Simulation summary

At the r2SCAN level, cubic Ra2BaWO6(210) surface in #225 (remark: perhaps lowered by a distortion) shows a specific surface energy of 0.65 J/m^2.

According to PBEsol, orthorhombic Ti3Mo2Mn4Al3C6 in #63 has a shear modulus of 129 GPa and a Young's modulus (Y) of 315 GPa.

At the r2SCAN+U level, monoclinic CuCd4O5 in #12 shows a maximum local magnetic moment of 0.60 Bohr magnetons, a spontaneous magnetization of 0.00 T and an energy advantage of parallel spin alignment over the best alternative arrangement of -127.8 meV per magnetic atom.

At the HSE06 level, tetragonal Ag22Cd17S8 in #115 shows a calculated VBM–CBM gap of 0.00 eV.

According to r2SCAN, tetragonal NaMn4N4(110) surface in #87 has a specific surface energy of 0.96 J/m^2.

At the r2SCAN level, rhombohedral CaCuSnS2 in #166 shows a net magnetic moment μ of 0.00 Bohr magnetons per atom.

According to HSE06's gap, shifted by Allen-Heine-Cardona theory (r2SCAN) and a learned potential's expansion (of a structure that only it relaxed), chalcopyrite silver aluminum ditelluride has a 300 K electronic band gap with lattice vibrations treated in r²SCAN of 1.95 eV.

According to r2SCAN, brizziite (sodium metaantimonate) has an ion-clamped dielectric constant (r²SCAN) of 3.10.